Hf2Ge (I4/mcm) / PBEsol / ρ0λ along c: 10.15 10⁻¹⁶ Ω m²
LaAl2As2 (P-3m1) / PBEsol / ρ0λ along c: 17.76 10⁻¹⁶ Ω m²
ZrNb2C3 (P-3m1) / PBEsol / ρ0λ along c: 11.50 10⁻¹⁶ Ω m²
epsilon-TiH2 / PBEsol / ρ0λ along c: 14.30 10⁻¹⁶ Ω m²
antiperovskite Ni3CdN, +3% (001) biaxial strain / r²SCAN / ρ0λ along c: 12.10 10⁻¹⁶ Ω m²
SrIr2 (Fd-3m), +1.5% (001) biaxial strain / PBEsol / ρ0λ along c: 11.54 10⁻¹⁶ Ω m² / strain energy Es: 5.328 meV per atom / mean biaxial stress (tension positive): 3.099 GPa
Pt2Ga3 (P-3m1), (0001) plane strained biaxially by +1.5%, remaining dimensions unchanged / r²SCAN / ρ0λ along c: 23.32 10⁻¹⁶ Ω m² / strain energy Es: 6.625 meV per atom / mean biaxial stress (tension positive): 4.172 GPa
NbGeSb (P4/nmm) / PBEsol / ρ0λ along c: 50.44 10⁻¹⁶ Ω m²
NbTaVC2 (R3m) / PBEsol / ρ0λ along c: 10.88 10⁻¹⁶ Ω m²
hcp Hf (P63/mmc) / PW91 / ρ0λ along c: 11.72 10⁻¹⁶ Ω m²
3R-CaSi2 (R-3m) / r²SCAN / ρ0λ along c: 48.15 10⁻¹⁶ Ω m²
rutile IrO2, +1.2% (001) biaxial strain / PBEsol / ρ0λ along c: 15.91 10⁻¹⁶ Ω m² / strain energy Es: 4.386 meV per atom / mean biaxial stress (tension positive): 5.371 GPa
hexagonal WC / PBEsol / ρ0λ along c: 27.75 10⁻¹⁶ Ω m²
Li3Ga2 (R-3m) / PBEsol / ρ0λ along c: 17.92 10⁻¹⁶ Ω m²
LaAl2Ge2 (P-3m1) / PBEsol / ρ0λ along c: 57.76 10⁻¹⁶ Ω m²
Ag2H (P-3m1) / r²SCAN / ρ0λ along c: 12.69 10⁻¹⁶ Ω m²
Ti2PtAl (P3m1), at the lattice parameters of Ti2CuAl / r²SCAN / ρ0λ along c: 59.94 10⁻¹⁶ Ω m²
Pt2Si3 (P-3m1) / PBEsol / ρ0λ along c: 11.34 10⁻¹⁶ Ω m²
YAg2B2C (I4/mmm), on the lattice of YNi2B2C / PBEsol / ρ0λ along c: 14.86 10⁻¹⁶ Ω m²
Be (P63/mmc), -2.4% uniaxial deformation along [0001] / optB88-vdW / ρ0λ along c: 22.00 10⁻¹⁶ Ω m² / σ_uniaxial (tensile > 0): -8.584 GPa
cubic ReO3 (Pm-3m), +1.2% (001) biaxial strain / PBEsol / ρ0λ along c: 13.25 10⁻¹⁶ Ω m² / strain energy Es: 8.029 meV per atom / mean biaxial stress (tension positive): 7.928 GPa
L11 PtCu (R-3m), at 15 GPa / PBE / ρ0λ along c: 14.16 10⁻¹⁶ Ω m²
LiAg (P4/nmm), 2 + 2 superlattice / PBEsol / ρ0λ along c: 14.27 10⁻¹⁶ Ω m²
TaMoCS (P3m1) / PBEsol / ρ0λ along c: 12.35 10⁻¹⁶ Ω m² / Poisson's ratio (Hill): 0.230 / polycrystalline longitudinal elastic wave velocity vl: 6.761 km/s / transverse sound velocity vt of the polycrystalline aggregate: 4.005 km/s / Debye temperature derived from elastic moduli: 567.9 K